1. alpha-quartz SiO2, H interstitial defect (H_i), charge 0, spin 1/2, about C2 symmetry, nucleus: Si with 4 O at 1.61 Å, 3.62 Å from the atom with the most spin, mean of 2 alike: PBEsol on HSE06 geometries (remark: this charge is never the stable one) Voronoi spin population of the atom 0.003 electrons
2. 4H-SiC (P63mc), Sn on C's site, 4H polytype, hexagonal (h) C site, neutral, 1e20 defects/cm³, averaged over directions: PBEsol (partly with r2SCAN force constants) + T-matrix and Boltzmann transport (remark: the same calculation in r2SCAN missed its lab check; from a small supercell, whose images affect the defect strongly) lattice thermal conductivity at room temperature with a boundary scattering length of 20 nm 23.4 W/m·K, lattice thermal conductivity at room temperature with a boundary scattering length of 100 nm 47.4 W/m·K, lattice thermal conductivity at room temperature with a boundary scattering length of 1000 nm 74.7 W/m·K